First-principles data

According to PBEsol, a (100)-oriented InFe2Sb surface in P21 (10.0 Å thick) has a net spin moment of 1.09 μ_B/atom.